Simulation summary

r2SCAN run on tetragonal TiIrCuAl6 (P4mm), neutral Ti-on-Ir antisite, 36-atom supercell, referenced to the pure elements finished: defect formation enthalpy ΔH_f = 3.2 eV
r2SCAN run on ordered BiSbS1.5Se1.5, isolated sheet (remark: doubtful) finished: EA = 4.5 eV
r2SCAN run on FePd5, (010)-oriented slab, ~11 Å thick, outermost Pd replaced by Ni (remark: doubtful) finished: density of states N(E) averaged over approximately E_F ± 0.2 eV = 0.743 states/eV per atom
HSE06 run on rhombohedral CdInSbS (R3m), (11-20) surface plane, film thickness 4.4 Å finished: theoretical electronic band gap = 2.6 eV